Computed values

Task: estimate the r²SCAN result for RbPb3 (space group P63/mmc).
Answer: calculated density 7.62 g/cm³, signed distance to the hull of all other phases (positive above) 39 meV per atom, energy of cohesion 2.49 eV atom⁻¹ and electronic density of states at the Fermi level N(E_F) 0.42 per eV per atom

Q: What does PBE give for Ba2LaNbO6 (barium lanthanum niobium oxide) (space group C2/m)?
A: The calculated density is 6.09 g/cm³, the signed distance to the hull of all other phases (positive above) is 6 meV per atom and the energy of cohesion is 6.39 eV atom⁻¹.